Simulation summary

Q: What does r2SCAN+rVV10//rev-vdW-DF2 give for CH3OH* dissociation into CH3O* + H* on the Ru(0001) surface at an acac coverage of 2.5 nm⁻² (1.59 nm² cell, acac: acetylacetonate) (remark: the same calculation in rev-vdW-DF2 missed its lab check on clean surfaces' barriers)?
A: The reaction barrier measured from the adsorbed reactant is 0.79 eV and the reverse activation energy relative to the separately adsorbed products is 1.20 eV.

Q: What does HSE06 on r2SCAN+rVV10 geometries give for HfS2 (P-3m1) with 2.08% of the S sites occupied by Cl (6.2×10²⁰ cm⁻³) (layered bulk, periodic dopants (q = 0), undoped r2SCAN+rVV10 cell, w/o SOC) (remark: not checked against measurements)?
A: The zone-folding-corrected Fermi velocity ratio v_F(doped)/v_F(undoped band) is 0.98, the unfolded spectral weight at the Fermi level is 85 %, the Cl band character at E_F is 0.3 % and the band weight on replaced host atom (undoped, at FS) is 0.4 %.